With r2SCAN+rVV10, we obtain for the etch step (*O)2SiF2 + H2O(g) → (*O)SiF2(OH) + *OH (H2O breaking the Si-O back bond; once the site has reacted with 1 HF) on amorphous SiO₂ surface with 1.4 free OH/nm² (at the Si that starts bonded to F at 1.58, F at 1.58, O at 1.59 and O at 1.61 Å, whose 1.61 Å bond breaks, 1.45 nm² cell) (remark: this method missed its lab check on barriers; one patch of a glass that a learned potential made; one site of one small amorphous model; the surface is metastable, as it has a lower form) an E_act (adsorbed reactants → TS) of 1.19 eV, a transition-state energy minus the sum of the isolated reactant energies of 0.67 eV, a reverse barrier of 1.50 eV and a largest energy rise from any state to a later one on the reaction profile (overall barrier) of 1.19 eV. Calculations on the etch step (*Ge)3Ge(NH2) + H2O(g) → (*Ge)2Ge(NH2)(OH) + *GeH (H2O breaking the Ge-Ge back bond) on (111) surface of germanium with every outermost atom terminated by a single hydrogen atom (1.25 nm² cell) with HSE06-D3(BJ)//r2SCAN+rVV10 (remark: r2SCAN+rVV10 missed its lab check on barriers) yield an E_act (adsorbed reactants → TS) of 2.29 eV, a transition-state energy minus the sum of the isolated reactant energies of 1.95 eV and a reverse barrier of 1.05 eV.